Computed values

Si(100)-(2×1):H,OH in which every dimer carries one OH and one H and every OH sits on the same side of the row, etch step (*Si)2(*SiH)Si(OH) + HF(g) + HF(g) → (*Si)2SiF(OH) + *SiH2 + HF(g) (HF breaking the Si-Si dimer bond, with a second HF as the proton's relay), 1.18 nm² cell by ωB97M-V//r2SCAN+rVV10 with a CCSD(T) cluster correction (remark: r2SCAN+rVV10 missed its lab check on barriers; a higher saddle may lie on the way; the surface is metastable, as it has a lower form) => activation energy from the adsorbed state 2.27 eV, transition-state energy vs. reactants at infinite separation 0.98 eV, reverse reaction barrier with the products still adsorbed 2.88 eV
an intermediate of the gas-phase ligand exchange Rh(acac)(cod) + SiCl4 → Rh(cod)Cl + SiCl3OC(CH3)(CHC(CH3)(O)), singlet, with both the old and the new bonds; acac: acetylacetonate, cod: 1,5-cyclooctadiene by ωB97X-D3(BJ) => entropy relative to the separated reactants at 298 K and 1 bar -177.9 J/(mol K), Hirshfeld group charge Q of the atoms originating from the first reactant 0.30 e
clean rutile TiO$_2$(110), ordered monolayer of the thiol C12H23F3S (R-SH → RS* + H*, R = 12,12,12-trifluorododecyl, H* on a surface anion), 3.92 molecules per nm², 3 per cell by rev-vdW-DF2 (remark: not checked against measurements; sensitive to the slab's thickness; not every molecule is bonded to the surface; protons moved, so the layer isn't quite the equation's product) => average reaction energy per adsorbate (uncoated surface and gas as reference, negative = favourable) -1.63 eV, reaction energy per unit area relative to the uncoated surface and gas-phase molecules (negative = favorable) -6.4 eV/nm²
m-ZrO$_2$, F at an interstitial site adjacent to a substitutional Cl impurity at the O site, charge +1, spin 1/2, on the O site with 3 Zr at a mean 2.09 Å, about C1 symmetry, nucleus: Zr with 7 O at 2.04 to 2.36 Å and 1 Cl at 2.92 Å, 2.18 Å from the atom with the most spin by DD-PBE0 on HSE06 geometries (remark: this charge is never the stable one) => e²qQ/h (⁹¹Zr) 25.4 MHz, N↑ − N↓ in the atom's Voronoi cell -0.013 electrons
amorphous Si$_3$N$_4$ with 4.3 NH$_2$/nm² and 4.3 NH/nm², gain peak (mostly the bend of NH bonded to Hf and Si) in the infrared difference spectrum (after less before, reacting groups only, field normal to the surface, 20 cm-1 line width) of the step N-H* + Hf(NMe2)4 → N-Hf(NMe2)3* + HNMe2, 1.2 nm² cell by r2SCAN+rVV10 (remark: not checked against measurements; one small patch, and a learned potential made the glass; the product may have lower forms) => IR intensity gained per cell (single-line equivalent at equal height) 35 km/mol
single Ni adatom on uncoated MgO(100) by transition-state theory on r2SCAN+rVV10 (remark: this method missed its lab check on barriers; the search for paths was incomplete; assumes that the spin changes freely along the path) => hop frequency per pathway in the easiest direction at 25 °C 3.9e+06 s⁻¹, hop frequency per pathway in the easiest direction at 100 °C 5.3e+07 s⁻¹, hop frequency per pathway in the easiest direction at 250 °C 1.1e+09 s⁻¹, hop frequency per pathway in the easiest direction at 400 °C 5.6e+09 s⁻¹
rhombohedral LaAlO$_3$ (R-3c), substitutional F impurity at the O site adjacent to a substitutional Ca impurity at the La site, in its lowest form at each charge by hybrid DFT (HSE06) (remark: not checked against measurements) => E(+1/0) - E$_{VBM}$ 0.14 eV
amorphous gallium zinc oxide (Ga:Zn = 2:1 in atomic ratio) with interstitial hydrogen, 168-atom sample no. 1 by DD-PBE0 + transition-state theory with r2SCAN prefactors (remark: a learned potential made the glass; the activation energy is too high, to judge by measurements) => log10 of the defect diffusion coefficient in cm²/s for charge state +1 at 100 °C -17.5, log10 of the defect diffusion coefficient in cm²/s for charge state +1 at 200 °C -13.8, log10 of the defect diffusion coefficient in cm²/s for charge state +1 at 300 °C -11.5, log10 of the defect diffusion coefficient in cm²/s for charge state +1 at 400 °C -9.9
amorphous indium gallium zinc oxide with an atomic ratio of In:Ga:Zn = 5:1:6, O atom (bonded to 3 In and 1 Zn; 2.82 Å from the defect) at an O vacancy holding two H (charge 0; as two H on metals; the missing O was bonded to 4 Zn; nearest metals Zn at 1.9 Å, Zn at 1.9 Å, Zn at 1.9 Å, Zn at 2.2 Å and Ga at 3.5 Å) by DFT (r2SCAN) (remark: such values missed their lab check; a learned potential made the glass) => NQCC C_Q for ¹⁷O -1.79 MHz, electric field gradient asymmetry parameter 0.84
Ga$_2$O$_3$ in the amorphous state, one Kr atom, at one cell's bottleneck, in a ring of 5 Ga and 5 O atoms, centred 1.58 Å from the nearest atom of the undisturbed glass, closest contact Kr to Ga 2.58 Å, at the transition state by r2SCAN+rVV10 (remark: a learned potential made the glass; bonds of the glass change; a lower path may be missing) => net charge on the Kr atom by Bader partitioning 0.02 e, maximum atomic displacement of the glass 1.31 Å, energy cost of deforming the glass 2.58 eV, locked-in strain energy following removal of the guest species 0.64 eV
bilayer of GaSe-type In2SeTe (Se-In-In-Te from the bottom) in AbbA BccB stacking, sites lettered from the bottom, anions in capitals by r2SCAN+rVV10 => distance from the top atomic plane of the lower layer to the bottom atomic plane of the upper layer 3.229 Å, ω$_{shear}$ (rigid layers) 12.4 cm-1, layer-breathing mode (LBM) frequency for rigid layers 21.2 cm-1
α-cristobalite SiO2(101) with 4.9 single silanols per nm², band of the torsion of OH bonded to Si (one mode per cell) at the reacting site after the step O-HfI3* + H → O-HfI2* + HI (earlier: HfI4 binds at O-H and loses I as HI), 1.6 nm² cell by rev-vdW-DF2 (remark: such values missed their lab check in r2SCAN+rVV10; the product may have lower forms) => harmonic vibrational frequency 427 cm-1
diamond-cubic Ge, vanadium at an interstitial site, at the measured lattice, charge +2, spin 3/2, about Td symmetry, nucleus: V with 10 Ge at 2.58 to 2.86 Å, part of the defect and with the most spin by r2SCAN on HSE06 geometries (remark: transition-metal guests' couplings missed their lab check; the orbital term is left out, and may be large) => isotropic ⁵¹V hyperfine coupling constant -19.5 MHz, vanadium-51 axial hyperfine parameter b (with A∥ = a + 2b) 0.00 MHz
amorphous In-Ga-Zn oxide (In:Ga:Zn = 1:2:1), Ga atom (neighbours O at 1.88, 1.89, 1.89, 1.92 and 2.24 Å; nearest metal Zn at 2.92 Å; 2.38 Å from the defect) at interstitial H (charge +1; as a hydroxyl; nearest metals Ga at 2.4 Å, Ga at 2.4 Å, Zn at 2.6 Å, Zn at 2.7 Å and In at 2.8 Å) by HSE06 ΔSCF on r2SCAN geometries (remark: not checked against measurements; a learned potential made the glass; without the cell's charged background, about 0.2 eV higher per unit of positive charge) => Ga 2p BE shift vs. mean Ga BE of the defect-free film 0.51 eV
single Al adatom on the W(100) surface by r2SCAN+rVV10 (remark: the slab's magnetism may be an artefact) => minimum adatom–W distance in the ground-state adsorption geometry 2.65 Å, height above the topmost atom of the clean surface at the most stable adsorption site 1.35 Å, Bader charge in the ground-state adsorption site 0.80 e, unsigned Hirshfeld spin moment of the adatom in its ground-state adsorption site 0.00 Bohr magnetons
HCOOH(ads) on CO-precovered Ir(111) with a CO areal density of 3.9 × 10^14 cm⁻², 1.03 nm² cell by r2SCAN+rVV10//rev-vdW-DF2 (remark: the same calculation in rev-vdW-DF2 missed its lab check on clean surfaces) => binding energy to the surface (negative if bound) -0.93 eV, adsorption energy relative to that on the clean surface (positive = destabilized) 0.03 eV